Simulation summary

## β-ZrF₄(100) with one extra ZrF₄ unit, reaction Zr(hfac)4* → Zr(hfac)4(g) at the added Zr atom (originally bonded to 6 F), surface unit cell of 1.54 nm²
rev-vdW-DF2//r2SCAN+rVV10 results
remark: not checked against measurements; a state may be metastable; crowded by its periodic images
energy cost of releasing the etch product from the surface into the gas phase: 1.12 eV

## c-Ge (Fd-3m) at a substitutional As doping level of 6.8×10²⁰ cm⁻³ (atomic fraction 1.56%), periodic charge-neutral doping, pristine r2SCAN lattice constants, SOC not included, using the L-valley conduction band edge
HSE06 on r2SCAN geometries results
remark: not checked against measurements
folding-corrected band slope dE/dk at the Fermi surface relative to the undoped band's: 0.97
Fermi-surface spectral weight of the unfolded band: 86 %
fraction of the band's weight on arsenic at the Fermi surface: 6.5 %
percentage contribution of the replaced atom to the undoped band at the Fermi level: 1.6 %

## single Mo adatom on Ru(0001) with Pd in a quarter of its top layer
RPBE results
remark: the same calculation in r2SCAN+rVV10 missed its lab check on metal adatoms; the added element's arrangement is assumed
ΔE_ads from the free atom (negative = exothermic): -4.885 eV

## gas-phase reaction [AgMe]2 → 2 AgMe
a collision-limit estimate on ωB97M(2)//PBE0-D3(BJ) results
remark: not checked against measurements
maximum possible log10 k∞ at 200 °C, k∞ in s⁻¹: 6.3
maximum possible log10 k∞ at 300 °C, k∞ in s⁻¹: 7.9
maximum possible log10 k∞ at 400 °C, k∞ in s⁻¹: 9.1

## Σ21 (4-21)[11-2] symmetric tilt grain boundary in bcc W
r2SCAN meta-GGA results
radius of the largest interstitial hole, to the nearest nucleus: 2.25 Å

## sinoite (Si₂N₂O), Vac_O-Vac_O pair, charge +1, spin 1/2, about Cs symmetry, nucleus: Si with 1 O at 1.63 Å and 3 N at 1.71 to 1.76 Å, 2.94 Å from the atom with the most spin, mean of 2 alike
DD-PBE0 on HSE06 geometries results
remark: this charge is never the stable one; the isotropic part lacks core polarization
²⁹Si Fermi contact term: -4.54 MHz
anisotropic part b of the silicon-29 hyperfine interaction (where A∥ = a + 2b): -0.61 MHz

## gaseous Mo(dmae)⁻, quintet, rearranged, anion of: (2-dimethylaminoethoxo)molybdenum
ωB97X-D3(BJ) results
remark: a ground state's spin is unsure
stockholder (Hirshfeld) charge on Mo: -0.51 e
Hirshfeld spin population on the Mo atom: 3.86

## amorphous phase of In-Ga-Zn-O with 4:2:3 cation stoichiometry, O atom (bonded to 1 In and 3 Zn; 2.77 Å from the defect) at an O vacancy (charge +2; the missing O was bonded to 2 In, 1 Ga and 1 Zn; nearest metals Ga at 2.0 Å, In at 2.1 Å, In at 2.5 Å, Zn at 2.6 Å and Zn at 3.2 Å)
HSE06 on r2SCAN geometries results
remark: such values missed their lab check; a learned potential made the glass
¹⁷O quadrupole coupling C_Q (eQV_zz/h): -2.90 MHz

## α-Al₂O₃, C_Al defect, charge +3, C1 but nearly C3 symmetry, local vibrational mode: the 2nd highest of 3
RPBE at r2SCAN's lattice results
remark: its lab check passed, but had no case like this
harmonic vibrational frequency: 1367 cm⁻¹

## a-SiO₂ with 4.1 OH/nm², reaction O-H* + SiMe2(NMe2)2 → O-SiMe2(NMe2)* + HNMe2 (first ligand exchange), surface cell area 1.45 nm²
r2SCAN+rVV10 results
remark: one patch of a glass that a learned potential made; the saddle covers only a later part of the step
ΔE_ZPE for the forward barrier, measured from the beginning of the path: 0.05 eV
ΔZPE of the transition state relative to the separated reactants: 0.03 eV

## an isolated pair of neutral Pd and Hg atoms, lowest electronic state found, classical scattering by the repulsive part of the potential, by centre-of-mass energy
scalar-relativistic r2SCAN results
remark: not checked against measurements
transport cross-section σtr at E = 100 eV: 5.63 Å²
transport cross-section σtr at E = 300 eV: 3.67 Å²
transport cross-section σtr at E = 1000 eV: 2.11 Å²
transport cross-section σtr at E = 3000 eV: 1.19 Å²

## decomposition of surface-bound CH₃CH₂I to surface-bound CH₂CH₂I and H on Mo(110) with 2.7 coadsorbed CH₂CHCH₂ per nm², 1.12 nm² surface supercell
r2SCAN+rVV10//rev-vdW-DF2 results
remark: not checked against measurements
ΔrE for separately adsorbed species: -0.03 eV

## single N atom adsorbed on a suspended h-BN monolayer
dielectric-dependent range-separated hybrid r2SCAN results
remark: the conduction band edge is a weakly bound state; such values missed their lab check
Ec − ε(+/0): 6.16 eV
Ec − ε(0/-): 3.93 eV

## wurtzite AlN with 8.33% In on the cation sublattice, the In atoms occupying only every other basal plane, single-domain configuration, supercell of Al₄₄In₄N₄₈, σij = 0 for all components
r2SCAN meta-GGA results
remark: not checked against measurements
elastic stiffness C11: 384 GPa
elastic stiffness C12: 134 GPa
elastic stiffness C13: 104 GPa
elastic stiffness C33: 374 GPa
elastic stiffness C44: 113 GPa

## Σ3 [11̄0]((552)/(112)) asymmetric tilt GB of fcc Rh
r2SCAN meta-GGA results
radius of the largest interstitial hole, to the nearest nucleus: 2.05 Å

## H₃PO₄-mediated Si–N bond scission in aqueous solution at a Si(NH₂)-NH vertex of the Si₄(NH)₆ cage (silicon nitride cluster model, H on the other vertices), with 3 extra explicit water molecules and 1 M etchant, via an associative route other than the lowest route identified
r2SCAN-D4/SMD//B3LYP-D4 results
remark: this method missed its lab check; ωB97M-V's Si-N barriers are far below those from measured etch rates
ΔG‡ at 25 °C (maximum rise in G from the reactants or any prior minimum): 27.5 kJ mol⁻¹

## gaseous IrF6, name: iridium hexafluoride
ωB97M-V//ωB97X-D3(BJ) results
remark: not checked against measurements; includes a large, rough spin-orbit shift
EA_ad: 6.02 eV

## amorphous InGaZnO₄, O atom (bonded to 1 Ga and 2 Zn; 3.71 Å from the defect) at an O vacancy holding one H (charge -1; as H on metal; the missing O was bonded to 2 Ga and 1 Zn; nearest metals Ga at 1.6 Å, Zn at 1.6 Å, Ga at 1.9 Å, Zn at 3.6 Å and Ga at 3.8 Å)
r2SCAN meta-GGA results
remark: not checked against measurements; a learned potential made the glass; metals trap two of the electrons, and in HSE06 such forms are almost never as stable as charge +1; includes a lasting rearrangement of the glass; without the cell's charged background, about 0.2 eV higher per unit of positive charge; with the core hole its sign may differ
initial-state O 1s core-level binding energy shift relative to the O average in the defect-free film: -0.34 eV
initial-state O 1s core-level shift (CLS) from the same atom's binding energy in the pristine structure: -0.01 eV

## the gas-phase dissociative electron attachment e⁻ + CF3O → CF3 + O⁻, parent molecule: trifluoromethoxy radical
ωB97M-V//ωB97X-D3(BJ) results
remark: not checked against measurements
Eth (thermochemical, 0 K): 2.82 eV

## model 2 of the amorphous HfO₂/amorphous SiO₂ heterostructure, O atom (bonded to 2 Si at 1.60 to 1.61 Å with an angle of 137°; 6.2 Å into the amorphous SiO2 from the interface) in a stack
r2SCAN ΔSCF on HSE06 geometries results
remark: atoms' shifts narrowly missed their lab check; one small model of the interface; includes this model's interface dipole
O 1s core-level shift with respect to the mean binding energy in the a-HfO₂ interior: 1.92 eV

## the reaction SiH3Cl* → SiH2Cl* + H* on Ru/Si-terminated CsCl-type RuSi(110)
RPBE//rev-vdW-DF2 results
remark: it probably has a faster way to split
activation energy from the adsorbed reactant: 0.38 eV
transition-state energy referenced to the vapour-phase reactant: -0.55 eV

## gas-phase reaction MoOI2 → MoI2 + O
ωB97M(2)//PBE0-D3(BJ) results
remark: not checked against measurements
molar reaction enthalpy at 298 K: 670.6 kJ mol⁻¹

## a shorted capacitor of tetragonal (P4mm) BaTiO3 (001) between Pt(001) electrodes, 25 cation planes thick, ending in TiO2, fcc Pt strained to fit the film, abrupt single-domain model, planes counted from the interface that the polarization points away from
r2SCAN+rVV10 results
remark: not checked against measurements
out-of-plane polar offset Δz(cation–anion) at cation plane 1: 0.03 Å
out-of-plane polar offset Δz(cation–anion) at cation plane 2: 0.11 Å
out-of-plane polar offset Δz(cation–anion) at cation plane 3: 0.12 Å
out-of-plane polar offset Δz(cation–anion) at cation plane 4: 0.10 Å
out-of-plane polar offset Δz(cation–anion) at cation plane 5: 0.12 Å
out-of-plane polar offset Δz(cation–anion) at cation plane 6: 0.10 Å

## O₂ molecule at an interstitial site in amorphous InGaZnO with an In:Ga:Zn ratio of 1:1:2, electron chemical potential at the CBM, O₂ gas reservoir
r2SCAN meta-GGA results
remark: a learned potential made the glass; not checked against measurements, and a related check on crystals missed; without dispersion
SD of E_f over sites next to voids (q = 0): 0.42 eV
SD of E_f over sites next to voids (q = -1): 0.50 eV
SD of E_f over sites next to voids (q = -2): 0.62 eV

## clean TiN(100) surface, reaction Mo(NMe2)4 → C8H23MoN4* + H* (by C-H scission, on the surface's metal atoms; Mo(NMe2)4 = tetrakis(dimethylamido)molybdenum) at a full inhibitor layer of aniline (bound by aniline → C6H6N* + ½ H2; 4.5 per nm²), less one molecule per cell,, 1.78 nm² surface unit cell, gas-phase pressure of 10 Pa
transition-state theory on rev-vdW-DF2//r2SCAN+rVV10 results
remark: not checked against measurements; from a constrained structure, not a true saddle; with estimated vibrations
Arrhenius activation energy Ea with the adsorbed state as initial state, T = 250 °C: 1.72 eV
log k (base 10, k in s⁻¹) for the surface reaction from the adsorbed state at 250 °C: -8.6
log10 of the reactive sticking probability at 250 °C: -21.8

## LaF₃(0001), ligand transfer F* + TiCl4 → Cl* + TiFCl3, which hands Cl to a top La atom (originally bonded to 9 F), surface unit cell of 1.33 nm²
r2SCAN+rVV10 results
remark: not checked against measurements
binding energy of the reactant on the surface before reaction (negative if bound): -1.31 eV

## gaseous Mo(CO)2(N2), name: dicarbonyl(dinitrogen)molybdenum
CCSD(T)//ωB97X-D3(BJ) results
remark: not checked against measurements; a large triples correction; a ground state's spin is unsure
first adiabatic ionization energy: 7.48 eV

## gaseous GaClBr2, name: dibromochlorogallium
ωB97M-V//ωB97X-D3(BJ) results
remark: not checked against measurements
first adiabatic ionization energy: 10.51 eV
vertical electron affinity EA_v: 0.64 eV
EA_ad: 2.00 eV
vertical photodetachment energy of the anion: 3.21 eV

## the aqueous cleavage of the Ge-H bond of GeH(GeH3)2-H (a cluster model of germanium) by HF2⁻, no further explicit waters, etchant at 1 mol/L, direct path with no adduct
PBE0-D3(BJ)/SMD//B3LYP-D4 results
remark: this method missed its lab check; with so few waters the separated reactants lie too high, so the etchant seems too reactive
G(reactant complex) − G(separated reactants) at 25 °C: 26.1 kJ mol⁻¹
relative Gibbs free energy of the TS for Ge–F formation, Ge–H cleavage and H transfer at 25 °C (separated reactants = 0): 124.6 kJ mol⁻¹
G(product complex) − G(separated reactants) at 25 °C: 37.4 kJ mol⁻¹

## V-doped monoclinic Hf₀.₅Zr₀.₅O₂ (P21/c) with 12.5% of cation sites doped and charge-compensating cation vacancies on 3.12% of cation sites, 0 GPa, Zr₁₄Hf₁₃V₄O₆₄ quasirandom supercell, single configuration
DFT-LDA results
remark: not checked against measurements
mean high-frequency relative permittivity: 5.48

## near-interfacial nitrogen vacancy in the Si₃N₄/Si(111) system, 5.1 Å from interface 2 in a-Si₃N₄, coordinated by 3 Si
HSE06 hybrid DFT results
remark: one site in one model; shallow levels aren't counted
stable defect charge state q from VBM to CBM of Si: 1 e

## SiMe3Cl adsorbed on a free monolayer of MoS2, adsorbed as the whole molecule, 0.72 per square nanometre
rev-vdW-DF2//r2SCAN+rVV10 results
remark: not checked against measurements
Ead (negative values indicate attraction to the surface): -0.37 eV